SrBeGe2S6 in P1 was studied in r2SCAN, static, by perturbation theory, where its zero-frequency second-order non-linear optical coefficient d of the powder equals 15.42 pm/V and its max. static d$_{eff}$ (all polarizations parallel) equals 25.04 pm/V.

CdAl$_2$SeS$_3$ in Pc, No. 7 was studied in r2SCAN, static, by perturbation theory, where its zero-frequency second-order non-linear optical coefficient d of the powder equals 5.30 pm/V and its max. static d$_{eff}$ (all polarizations parallel) equals 9.02 pm/V.

Ca3B2O4F4 in C2 was studied in r2SCAN, static, by perturbation theory, where its zero-frequency second-order non-linear optical coefficient d of the powder equals 0.47 pm/V and its max. static d$_{eff}$ (all polarizations parallel) equals 0.88 pm/V.